Computed values

formula & symmetry & system & theory & remark & result \\
\hline
Sc4C3 & I-43d & - & a search for surface states (r²SCAN) & - & calculated total in-gap energy width of surface states 0.58 eV \\
AuPO$_{4}$ & C2/c, No. 15 & face: (1 1 -1), atoms: as cut & a search for surface states (r²SCAN) & - & calculated total in-gap energy width of surface states 2.03 eV; calculated band gap narrowing due to occupied surface states 0.83 eV; calculated in-gap extent of unoccupied surface states below the bulk CBM 1.20 eV \\
GaAl$_{2}$N$_{3}$ & Cmc2$_{1}$, No. 36 & face: (0 1 0) & a search for surface states (r²SCAN) & - & calculated total in-gap energy width of surface states 1.10 eV; calculated band gap narrowing due to occupied surface states 0.34 eV; calculated in-gap extent of unoccupied surface states below the bulk CBM 0.77 eV \\
Sc$_{3}$InS$_{6}$ & Fdd2, No. 43 & - & a search for surface states (r²SCAN+rVV10) & a learned potential puts a cut that couldn't be used 0.06 J/m² lower & calculated total in-gap energy width of surface states 0.08 eV; calculated band gap narrowing due to occupied surface states 0.05 eV; calculated in-gap extent of unoccupied surface states below the bulk CBM 0.04 eV \\